Compound & System & Theory & Minimum adsorbate–surface C–Rh distance [angstrom] & max. C-C bond length (adsorbate) [angstrom] \\
\hline
EtCpH adsorbed on the Rh(111) surface & EtCpH: 1-ethylcyclopentadiene & rev-vdW-DF2 & 2.11 & 1.53 \\